Calculated properties

Calculations on the gas-phase dissociative electron attachment e⁻ + BHEt2 → BEt2⁻ + H with r2SCAN-D4//ωB97X-D3(BJ) (remark: not checked against measurements) yield a thermochemical threshold energy at 0 K of 4.11 eV.